r2SCAN+rVV10 predicts that the reaction CH3* + H* → CH4(g) (recombinative desorption) at two bonded surface atoms (Ga-CH3 and Sb-H) on otherwise adsorbate-free GaSb(110) surface (lateral cell area of 1.58 nm²) has a QTAIM (Bader) charge of the reacting Sb atom at the transition state of -0.22 e, a QTAIM (Bader) charge of the reacting Ga atom at the transition state of 0.58 e, a QTAIM (Bader) charge of the reacting H atom at the transition state of -0.10 e and a QTAIM (Bader) charge of the reacting C atom at the transition state of -0.36 e.
LDA gives rock salt-type Al0.75Sc0.25N:Mg,Si (2.08% Mg, 2.08% Si, relative to all cations) (0 GPa, Al34Sc12SiMgN48 quasirandom supercell, single configuration) (remark: the same calculation in r2SCAN+rVV10 missed its lab check) an energy above the wurtzite phase of 57.6 meV per formula unit.
DD-PBE0 on HSE06 geometries predicts that Be on B's site next to Be on B's site in BN (F-43m) (charge -1, spin 1/2, about C2v symmetry, nucleus: B with 4 N at 1.53 to 1.57 Å, 2.95 Å from the atom with the most spin, mean of 4 alike) has an isotropic ¹¹B hyperfine coupling constant of -5.29 MHz, a b(¹¹B) (A∥ = a + 2b) of 0.57 MHz, a CQ(¹¹B) of -0.44 MHz and a spin density integrated over the atom's Voronoi cell of -0.003 electrons.
r2SCAN+rVV10//rev-vdW-DF2 gives solid Au(C12H27P)(C6H9) (C12H27P has SMILES CC(C)(C)P(C(C)(C)C)C(C)(C)C, C6H9 has SMILES [C-]#CC(C)(C)C) (molecular crystal, space group Pna21, 4 formula units per primitive cell) (remark: the same calculation in rev-vdW-DF2 missed its lab check on differences between like compounds) an electronic sublimation energy (no vibrational corrections) of 150.2 kJ/mol and a ΔH_sub(298 K) of 146.8 kJ/mol.
r2SCAN gives Cd on Mo's site in Mo3Si (Pm-3n) (rich limits set by the pure elements or spontaneous vacancies, ignoring other compounds) (remark: not checked against measurements) a Cd impurity formation energy in the Mo-rich limit, referenced to bulk Cd of 3.43 eV and a Cd impurity formation energy in the Si-rich limit, referenced to bulk Cd of 2.99 eV.
PBEsol predicts that diffusion of Ag along the (11-22)[1-100] symmetric tilt GB in hcp Ru (remark: the same calculation in r2SCAN missed its lab check) has an energy of substitutional Ag above the most favourable Ag configuration there of 0.00 eV and an E(Ag_Ru + V_Ru pair) − E(most stable Ag state there) of 2.07 eV.
r2SCAN+rVV10 predicts that a substrate-free Hf0.5Zr0.5O2 film 6 cation layers thick, cut parallel to the (-111) plane of the monoclinic P21/c crystal (Hf and Zr in alternate planes, 2×1 cell, bare, doped with 2 La for Hf and 1 O vacancy per 88 Å² cell, dopants in the second cation layer) (remark: not checked against measurements) has a mean Δ bond vector, doped vs undoped, in cation layer 1 from the dopant-side face of 0.19 angstrom, a mean Δ bond vector, doped vs undoped, in cation layer 2 from the dopant-side face of 0.30 angstrom, a mean Δ bond vector, doped vs undoped, in cation layer 3 from the dopant-side face of 0.09 angstrom, a mean Δ bond vector, doped vs undoped, in cation layer 4 from the dopant-side face of 0.04 angstrom, a mean Δ bond vector, doped vs undoped, in cation layer 5 from the dopant-side face of 0.02 angstrom and a mean Δ bond vector, doped vs undoped, in cation layer 6 from the dopant-side face of 0.01 angstrom.
RPBE//rev-vdW-DF2 predicts that the dissociation of adsorbed TiF4 into adsorbed TiF3 and adsorbed F on the Al-terminated (110) surface of Al3Ti precovered with 15.0 F per nm² (lateral cell area: 1.4 nm²) (remark: the surface itself rearranges; an adsorbed state may be short-lived; the layer has a lower arrangement that the search missed; the layer rearranges into a higher form than its reference, and a lower one may exist; may include a further rebuilding of the surface; a lower path, on which other bonds change too, may exist; only an estimate, as no saddle converged; the reactant is unbound in this method, so this means little) has an activation energy (Ea) relative to the adsorbed reactant state of 3.33 eV.
r2SCAN gives La on Hf's site next to Nb on Hf's site in monoclinic HfO2 (P21/c) (charge 0) (remark: such values missed their lab check) an initial-state O 1s core-level binding energy shift relative to the pristine crystal for an atom 4.3 Å from the defect center of -0.15 eV.
G0W0@ωB97X-D3(BJ)//ωB97X-D3(BJ) predicts that gaseous SOBr (name: bromooxosulfur) (remark: not checked against measurements) has an electron binding energy of occupied level 1, numbered downward from the highest with degenerate levels taken together of 9.7 eV, an electron binding energy of occupied level 2, numbered downward from the highest with degenerate levels taken together of 11.4 eV, an electron binding energy of occupied level 3, numbered downward from the highest with degenerate levels taken together of 11.4 eV, an electron binding energy of occupied level 4, numbered downward from the highest with degenerate levels taken together of 11.5 eV, an electron binding energy of occupied level 5, numbered downward from the highest with degenerate levels taken together of 11.6 eV and an electron binding energy of occupied level 6, numbered downward from the highest with degenerate levels taken together of 11.7 eV.
PW6B95-D3(BJ)//ωB97X-D3(BJ) gives the gas-phase ligand exchange SiH2Br2 + SiH4 → SiH3Br + SiH3Br (remark: not checked against measurements) an enthalpic barrier at 298 K from infinitely separated reactants along the singlet reaction path of 158.6 kJ/mol.
collision-limit rate theory on CCSD(T)//ωB97X-D3(BJ) gives gas-phase protolytic ligand exchange between YCl3 and HN(CH3)2 forming Y(N(CH3)2)Cl2 and HCl (remark: the same calculation in ωB97M-V missed its lab check on rates; no saddle was found, and the real rate may be far lower; the pair may be trapped as a complex) a log10 of an upper limit on the rate constant (cm³ molecule⁻¹ s⁻¹) at 100 °C in the high-pressure limit of -24.5, a log10 of an upper limit on the rate constant (cm³ molecule⁻¹ s⁻¹) at 200 °C in the high-pressure limit of -21.5, a log10 of an upper limit on the rate constant (cm³ molecule⁻¹ s⁻¹) at 300 °C in the high-pressure limit of -19.5 and a log10 of an upper limit on the rate constant (cm³ molecule⁻¹ s⁻¹) at 400 °C in the high-pressure limit of -18.1.
HSE06-D3(BJ) on r2SCAN+rVV10 geometries predicts that a van der Waals heterostructure of monolayer SnS2 on polar monolayer Ga2Se3 (α-In2Se3 structure) (1×1-on-1×1 interface, polar layer strained to the common lattice, its dipole oriented away from the SnS2 adjoining its hexacoordinate side) (remark: not checked against measurements) has a ΔV (vacuum above minus vacuum below) of -1.432 V.
r2SCAN gives an In atom (bonded to 5 O; 3.19 Å from the defect) at interstitial H (charge -1; as a hydroxyl; nearest metals Ga at 2.3 Å, Zn at 2.6 Å, In at 2.7 Å, Ga at 2.7 Å and Ga at 3.0 Å) in amorphous multicomponent oxide with In, Ga and Zn cations in a mole ratio of 3:2:1 (remark: not checked against measurements; a learned potential made the glass; it may ionize in a larger cell; metals trap two of the electrons, and in HSE06 such forms are almost never as stable as charge +1; without the cell's charged background, about 0.2 eV higher per unit of positive charge; with the core hole its sign may differ) an initial-state In 1s core-level binding energy shift relative to the In average in the defect-free film of 0.03 eV and a defect-induced initial-state shift in the In 1s binding energy of the same atom of 0.20 eV.
rev-vdW-DF2 gives the reaction Si3H8* + Cl* → SiH3SiH2SiH2* + HCl* on Si-terminated IrSi(011) (axes b < a < c) precovered with 7.6 Cl per nm² (lateral cell area: 1.57 nm²) (remark: this method missed its lab check on clean surfaces' barriers; the layer rearranges into a higher form than its reference, and a lower one may exist; it binds differently on the clean surface; the clean surface's value is doubtful) a coverage-induced shift of the transition-state energy from its clean-surface value, both relative to the gas phase of 2.44 eV.
optB86b-vdW on r2SCAN geometries predicts that Y diffusion by exchange with a vacancy in rhodium (#225) (substitutional on the Rh site, paired with V_Rh) (remark: not checked against measurements) has an Em (3D) of 1.81 eV, an E_saddle,max (solute hops) − E_min (solute–vacancy pair) of 0.44 eV and a binding energy of the solute–vacancy pair (positive values mean binding) of 0.51 eV.
PBEsol on rescaled r2SCAN geometries predicts that argon trapped by the tantalum vacancy in tantalum nitride (#187) (Ar with 6 N and 8 Ta neighbors) (remark: not checked against measurements; the small cell strains the interstitial, raising its energy; a lower, broken-up form of the interstitial isn't counted) has a binding energy Eb between the vacancy and the Ar interstitial (zero-point vibrations omitted, positive if binding is favourable) of 10.10 eV and a zero-point-corrected vacancy binding energy E_bind of interstitial Ar (ZPE from r2SCAN, positive when binding is favorable) of 10.12 eV.
r2SCAN+rVV10 predicts that the reaction Si-CH3 + H2S → Si-SH + CH4 of one molecule with one Si-CH3 bond in organosilicate glass (SiCOH) with CH3/Si = 1/3 (Si30C10O55H30 model) (product of attack on Si (linked to 3 O, 1 C) with C leaving (linked to 3 H, 1 Si, at 110°/111°/111° to the bond), for one representative linkage of 1.84 Å) (remark: the glass is a bond-switching model) has an internuclear distance r between the attacked silicon and the sulfur of the attacking molecule of 2.12 angstrom.
r2SCAN on HSE06 geometries predicts that a substitutional Nb impurity at the Zr site paired with a substitutional Si impurity at the Zr site in monoclinic zirconia (charge -1, spin 1, about C1 symmetry, nucleus: O with 1 Si at 1.69 Å, 1 Zr at 2.16 Å and 1 Nb at 2.26 Å, 2.26 Å from the atom with the most spin) (remark: in a test radical the isotropic part was over 25% off the all-electron value) has an a_iso(¹⁷O) of -1.91 MHz and an electron–nuclear dipolar coupling constant T for ¹⁷O (A∥ = A_iso + 2T) of -1.77 MHz.
r2SCAN predicts that a substitutional Ni impurity at the Al site in Ta2AlC (#194) has a magnetic moment on the Ni atom of 0 μ_B, an Ω_rel of -1.5 Å³, a shortest nickel-aluminum distance of 2.70 angstrom and a shortest nickel-tantalum distance of 2.78 angstrom.
harmonic transition-state theory on rev-vdW-DF2 gives the elementary step HCOOH* → COOH* + H* on Ir(211) precovered with 1.6 cyclopentadienyl groups per nm² (lateral cell area: 1.82 nm²) (remark: this method missed its lab check on clean surfaces' barriers) a log₁₀ of the forward rate constant kf (s⁻¹) at 200 °C of 11.3, a log₁₀ of the forward rate constant kf (s⁻¹) at 300 °C of 11.5, a log₁₀ of the forward rate constant kf (s⁻¹) at 400 °C of 11.6 and a common logarithm of the rate constant of the back reaction in s⁻¹ per site, at 300 °C and unit coverages of 1.4.
optB88-vdW//rev-vdW-DF2 gives H loss from adsorbed SiH2I2 to give SiHI2* and H* on the Ni/Si termination of NiSi(111) after preadsorption of 6.9 Cl atoms nm⁻² (lateral cell area: 1.16 nm²) (remark: not checked against measurements; it may split as it lands; the layer rearranges into a higher form than its reference, and a lower one may exist) a reaction energy for separately adsorbed reactants and products of 0.45 eV.
r2SCAN on r2SCAN+rVV10 geometries predicts that a C atom (bonded to 2 H, C and S) of intact adsorbed EtSH on bare GaN(10-10) (coverage 1.01 per nm²) (remark: at best metastable, as a reacted form is lower) has a ground-state partial charge on C from Bader analysis of -0.02 e, a Bader charge on C in the core-hole state, including the charge of the hole of -1.06 e and a ΔN_Bader of the adsorbate (core-hole state minus ground state, overestimates charge transfer) of 0.24.
HISS predicts that Cu on Ti's site in anatase TiO2 (I41/amd) (net spin 4 μB at charge +1 and 3 μB at charge 0) (remark: the same atoms are lower as another defect; a real capture probably passes through an excited state; the host also self-traps holes; such barriers missed their lab check, and real ones can be far lower) has a classical hole-capture energy barrier from the crossing of the configuration-coordinate curves, initial charge 0 of 0.00 eV and a nonradiative hole capture barrier in the Marcus approximation, charge state 0 before capture of 0.00 eV.
rev-vdW-DF2 gives Si3H8 adsorbed on Co/Si-terminated CoSi(100) precovered with 4.3 PF3 per nm² (1.17 nm² cell) a shortest Si-Co distance (adsorbate Si, surface Co) of 2.41 angstrom, a shortest H-Co distance (adsorbate H, surface Co) of 1.56 angstrom, a maximum Si-H bond length within the adsorbate of 1.72 angstrom and a longest Si-Si bond length in the adsorbate of 2.37 angstrom.
HSE06 predicts that an O vacancy near the interface of Al2O3 on As-terminated In0.5Ga0.5As(001) (1.8 Å into the amorphous Al2O3 from interface 1, the upper As-terminated (001) face of In0.5Ga0.5As against Al2O3, at a site bonded to 4 Al) (remark: one site in one model; this method missed its lab check) has an isotropic HFCC (27Al) of the atom with the largest spin population, charge state -1 of 326.7 MHz.
binary-encounter-Bethe (BEB) theory on G0W0 levels//ωB97X-D3(BJ) gives gaseous SnPhCl3 (name: trichloro(phenyl)tin) (remark: not checked against measurements) an electron-impact total ionization cross section (TICS) at 10 eV of 0.0194 Å², an electron-impact total ionization cross section (TICS) at 12 eV of 0.734 Å², an electron-impact total ionization cross section (TICS) at 15 eV of 4.04 Å², an electron-impact total ionization cross section (TICS) at 20 eV of 10.4 Å², an electron-impact total ionization cross section (TICS) at 30 eV of 19.1 Å² and an electron-impact total ionization cross section (TICS) at 50 eV of 25.9 Å².
r2SCAN ΔSCF on r2SCAN+rVV10 geometries gives an N atom (in C6H18N3Ti; bonded to 2 C and Ti, and to Ni of the surface) of the adsorbed product of the step Ti(NMe2)4 → Ti(NMe2)3* + NMe2* on bare Ni(111) (coverage 1.20 per nm²) (remark: not checked against measurements; the product may have lower forms) a N 1s binding energy shift with respect to N bound to 2 C and one Ti in gas-phase TDMAT (work function of the adsorbate-free surface added) of 0.46 eV, an initial-state part of the N 1s shift (relative to N bonded to 2 C and Ti in gaseous Ti(NMe2)4, after adding the adsorbate-free surface's work function) of 2.59 eV and a final-state (screening) part of the N 1s shift (relative to N bonded to 2 C and Ti in gaseous Ti(NMe2)4, after adding the adsorbate-free surface's work function) of -2.13 eV.
r2SCAN gives a freestanding [10-10]-oriented nanowire, 0.59 nm in diameter, of titanium (#194) (8 atoms per period) (remark: this method missed its lab check on elements' work functions; partly reconstructed from the ideal cut; magnetic here, unlike the bulk, perhaps spuriously) a work function Φ of 3.26 eV.
RPBE//rev-vdW-DF2 predicts that the cleavage of AlH3I* into AlH2I* and H* on Al/Cu-terminated η2-CuAl(001) (setting with b shortest and a longest) (remark: this method puts whole depositions too far uphill) has a reaction energy for separately adsorbed reactants and products of 0.20 eV.
optB88-vdW//rev-vdW-DF2 predicts that the reaction Hf(MeCp)2(NH2)* + H* → Hf(MeCp)(NH2)* + MeCpH* on Hf/N-terminated HfN(100) (MeCpH: 1-methylcyclopentadiene) (remark: the same calculation in rev-vdW-DF2 missed its lab check; the saddle is only one stage's, and another may be higher; DFT didn't follow the whole path) has an activation energy Ea (reference: reactants adsorbed separately) of 1.28 eV.
PBEsol predicts that an ordered alloy with Ag substituting for 1 of 16 W atoms in tungsten (#229) (W15Ag (Pm-3m), neutral cell, [100] uniaxial tension with lateral and shear stresses relaxed) has a true tensile stress at 1% strain of 3.41 GPa, a true tensile stress at 2.5% strain of 8.04 GPa, a true tensile stress at 5% strain of 14.6 GPa, a true tensile stress at 7.5% strain of 19.2 GPa, a true tensile stress at 10% strain of 21.4 GPa and a true tensile stress at 12.5% strain of 21.6 GPa.